compound	case	method	remark	result
p(2×2)-reconstructed Si(100) slab (initially adsorbate-free, tilted dimers) with HCl added at an areal density of 6.8 nm⁻²	recoil ejection of Si2HCl3 from the surface, Si2HCl3 recoiling as a unit along the outward normal, bound to the surface by 2 Si–Si bonds, its Si initially 3.16 Å below the uppermost atom, 1.18 nm² supercell at 0 K	HSE06 on r²SCAN geometries	the same calculation in r2SCAN missed its lab check on differences between elements' cohesive energies	rigid separation energy of neutral Si2HCl3 from the surface (no atoms relaxed) 4.82 eV
initially bare Cu(110), then modified (added Br: 11.2 per nm²)	recoil ejection of Br from the surface, kick along the outward normal to the Br atom, which has 2 Br-Cu bonds to the surface and is outermost, 0.72 nm² cell at 0 K	r²SCAN+rVV10 on r²SCAN geometries	the same calculation in r2SCAN missed its lab check on differences between elements' cohesive energies	energy required to fully detach neutral Br without re-optimisation of any atomic positions 3.84 eV
(110)-oriented molybdenum with 3.6 × 10¹⁴ bromine atoms/cm² added to its bare surface	recoil ejection of MoBr from the surface, kick along the outward normal to the group MoBr as a whole with ligands that it shared with its neighbours, which has 10 Mo-Mo and 2 Br-Mo bonds to the surface and whose Mo lies 2.07 Å below the highest atom, 0.84 nm² cell at 0 K	PBEsol on r²SCAN geometries	the same calculation in r2SCAN missed its lab check on differences between elements' cohesive energies	rigid separation energy of neutral MoBr from the surface (no atoms relaxed) 9.93 eV
low-cristobalite SiO2(101) functionalized with 2.4 Me3SiO and 2.4 OH per square nanometre	recoil ejection of OH from the surface, whole OH group kicked along the outward surface normal, 1 O–Si bond to the surface, group's O atom 4.38 Å below the topmost atom, 1.63 nm² cell, 0 K	DFT (r2SCAN)	not checked against measurements	rigid separation energy of neutral OH from the surface (no atoms relaxed) 6.01 eV
hydroxylated monoclinic HfO2(001), with 7.6 bridging OH per nm², then modified (OH replaced by Cl: 5.7 per nm²)	recoil ejection of HfCl from the surface, collective outward-normal kick to HfCl including bridging ligands, 4 Hf-O, 1 Hf-Cl and 1 Cl-Hf surface bonds, Hf 2.52 Å below the highest atom, 1.06 nm² cell, 0 K	PBEsol on r²SCAN geometries	not checked against measurements	rigid separation energy of neutral HfCl from the surface (no atoms relaxed) 19.11 eV